Calculations on orthorhombic antipolar ZrO$_{2}$ (space group No. 61, Pbca) containing neodymium on 6.25% of its cation sites and charge-balancing oxygen vacancies on 1.56% of its O sites (film constrained in plane to the (001) net of the polar phase, biaxially strained by -2%, own lowest-energy orientation, alloy modeled by one Zr$_{30}$Nd$_{2}$O$_{63}$ SQS) with r²SCAN+rVV10 yield an effective coordination number of Nd of 6.5, a mean Nd bond length of 2.347 Å, an effective coordination number of Zr of 6.7, a mean Zr bond length of 2.147 Å, an effective coordination number of O of 3.4 and a mean O bond length of 2.151 Å.